| formula | symmetry | system | method | remark | result |
|---|---|---|---|---|---|
| bare W(110) | - | reaction Si(nBu)(OH)3 → C4H11O3Si* + H* (by C-H scission; Si(nBu)(OH)3 = butyltrihydroxysilane), 1.13 nm² cell | r²SCAN+rVV10 | not checked against measurements | reaction energy before product desorption, relative to the separated reactants, with the surface annealed -2.39 eV |
| one Ag atom on free-standing single-layer trigonal-prismatic (1H) MoS2 with one top-face S vacancy, at 6% biaxial tensile strain | - | - | HSE06+rVV10 on r²SCAN+rVV10 geometries | the same calculation in r2SCAN+rVV10 missed its lab check | binding energy at the most stable site, relative to the free atom (positive = bound) 2.78 eV; ETS (through-sheet penetration, free atom = 0) -1.08 eV; ΔE_min (ref. adatom on pristine sheet) -1.20 eV; energy of the penetration transition state referenced to the adatom on the pristine sheet 0.50 eV |
| the reaction MoO2Br2* → MoOBr2* + O* on Mo(110) precovered with 5.3 Br per nm² | - | 1.12 nm² cell | rev-vdW-DF2 | this method missed its lab check on clean surfaces' barriers; the saddle has no imaginary mode on a rigid slab; the layer rearranges into a higher form than its reference, and a lower one may exist | saddle-point energy with respect to the gaseous reactant -3.43 eV; TS energy shift, covered minus clean surface, gas-referenced 1.65 eV |
| BCl3 + CH3OH → BCl2OCH3 + HCl (gas-phase protonolysis) | - | - | transition-state theory with Eckart tunneling on ωB97M-V//ωB97X-D3(BJ) | this method missed its lab check on rates | log10(k∞/cm³ molecule⁻¹ s⁻¹) at 100 °C -16.9; log10(k∞/cm³ molecule⁻¹ s⁻¹) at 200 °C -16.3; log10(k∞/cm³ molecule⁻¹ s⁻¹) at 300 °C -15.8; log10(k∞/cm³ molecule⁻¹ s⁻¹) at 400 °C -15.5 |
| YAG (Y3Al5O12) | Ia-3d | B on Y's site | HSE06 | - | B–O nearest-neighbour bond length for charge -2 1.42 Å; B off-site displacement, q = -2 1.61 Å |
| amorphous Si3N4 film surface with NH2 and NH site densities of 4.3 and 4.3 nm⁻², respectively | - | reaction [C5HF6O2]* + HfCp(NMe2)3 → NMe2* + [C5HF6O2]Hf(C5H5)(NMe2)2 (HfCp(NMe2)3 = (cyclopentadienyl)tris(dimethylamido)hafnium) at a full inhibitor layer of hexafluoroacetylacetone (enol) (bound by Hhfac + NH2* → C5HO2F6* + NH3; 1.7 per nm²), 1.16 nm² periodic slab model | rev-vdW-DF2//r²SCAN+rVV10 | not checked against measurements; a higher saddle may lie on the way; its edge-sharing tetrahedra may be unusually reactive; one patch of a glass that a learned potential made; the slab has a lower form | transition-state energy relative to the separated reactants 2.46 eV; activation barrier relative to the adsorbed state 3.04 eV |
| otherwise H-passivated Si(001)-2×1 surface with non-rebonded SB steps | - | reaction GeH2(g) → GeH2* (addition to dangling bonds; the Ge atom bridges the two sites) at two neighbouring atoms of a step's edge (bare Si and bare Si), 4.73 nm² simulation cell | rev-vdW-DF2//r²SCAN+rVV10 | not checked against measurements; a structure isn't fully relaxed; one of the step's bonds has already formed | adsorption energy before reaction (negative if bound) -1.85 eV |
| alpha-quartz SiO2 | - | interstitial K next to a C-for-Si substitution, charge 0, C1 symmetry, local vibrational mode: the 3rd highest of 3, in a phonon gap | RPBE at r²SCAN's lattice | its lab check passed, but had no case like this; may lie within the host's longitudinal optical band | ω_harm 862 1/cm |
| Ru monomer on Cu(111) with a quarter of the first-layer atoms replaced by Si | - | - | r²SCAN+rVV10 | functionals disagree on its spin; the added element's arrangement is assumed | shortest distance to an Si atom at the most stable adsorption site 2.19 Å; height h at the preferred adsorption site, above the top atom of the clean surface 1.63 Å; net Bader charge at the lowest-energy adsorption site -0.54 e; abs(ms) of the adatom from Hirshfeld partitioning, lowest-energy adsorption site 1.64 μB |
| elementary step SiCl2F* + * → SiClF* + Cl* on tetragonal MoSi2(112) with Si termination | - | - | harmonic transition-state theory on RPBE//rev-vdW-DF2 | the saddle has no imaginary mode on a rigid slab | log10 of the forward rate constant in s⁻¹ at 200 °C 7.3; log10 of the forward rate constant in s⁻¹ at 300 °C 8.1; log10 of the forward rate constant in s⁻¹ at 400 °C 8.8; log10 kb (s⁻¹ per site, unit coverages) at 300 °C 7.4 |
| the aqueous cleavage of the Si-N bond of Si(NH2)2(OH)-NHSiH3 (a cluster model of silicon nitride) by water (helped by acetic acid) | - | 3 further explicit waters, etchant at 1 mol/L, associative path | ωB97M-V/SMD//B3LYP-D4 | this method missed its lab check; in ωB97M-V/SMD it lies below a neighboring minimum, so is no barrier from that side | ΔG‡(TS2, H transfer) measured from the separated reactants at 25 °C 4.2 kJ mol⁻¹; free energy ΔG at 25 °C of transition state 5 (transfer of hydrogen) relative to the free reactants -16.2 kJ mol⁻¹ |
| pristine Ir(111) surface | - | etch step HF(g) → F (on 1 Ir) + H (on 1 Ir) (HF breaking its H-F bond), in-plane supercell area: 1.02 nm2 | r²SCAN+rVV10 | - | atomic charge of the reacting F atom at the transition state from Bader analysis -0.62 e; atomic charge of the reacting H atom at the transition state from Bader analysis 0.32 e |
| the gas-phase dissociative ionization e⁻ + AsCl2(SMe) → AsCl(SMe) + Cl⁺ + 2 e⁻ | - | - | CCSD(T)//ωB97X-D3(BJ) | not checked against measurements | thermodynamic threshold energy at 0 K 16.07 eV |
| TiSi2 | Fddd | B migration by the interstitial mechanism, with a the shortest axis and c the longest, in the fastest direction, along [010], under 1 bar each of B2H6 and H2, as if the solution stayed dilute and no compound formed | PBEsol + harmonic transition-state theory on rescaled r²SCAN geometries and vibrations | not checked against measurements; beyond the dilute limit, so only a formal value | base-10 logarithm of the permeability in atoms per meter per second at 100 °C -2.4; base-10 logarithm of the permeability in atoms per meter per second at 400 °C 11.1; base-10 logarithm of the permeability in atoms per meter per second at 800 °C 17.5 |
| unsupported ultrathin film of rutile-phase TiO2 (P42/mnm) consisting of 6 cation planes parallel to (100) | - | 2×2 supercell, 3 NH3 adsorbed on each surface per 54 Å² cell | r²SCAN+rVV10 | not checked against measurements | (d_1,2 − d_bulk)/d_bulk for cation planes numbered from the surface (mean over both sides of the slab) -1.4 %; (d_2,3 − d_bulk)/d_bulk for cation planes numbered from the surface (mean over both sides of the slab) 1.6 %; (d_3,4 − d_bulk)/d_bulk for cation planes numbered from the surface (mean over both sides of the slab) -0.8 % |
| interstitially dissolved carbon at the asymmetric 86° boundary between (8 -9 1 5) and (4 -3 -1 -15) facing planes in hcp ruthenium | - | stability rank 3 (of 84 sites, from the most stable down) by ML interatomic potential, 0.97 solute atoms per nm² of area | PBEsol + Landauer transport | the same calculation in r2SCAN missed its lab check on pure metals' clean boundaries | added area-specific resistance vs. the undoped boundary -0.007 fΩ m²; area-normalized resistance 0.808 fΩ m²; electron reflection coefficient R (mean), (8 -9 1 5) side incidence 53.9 %; electron reflection coefficient R (mean), (4 -3 -1 -15) side incidence 59.9 %; conductance per area from the Landauer formula 0.7037 ×10¹⁵ S/m² |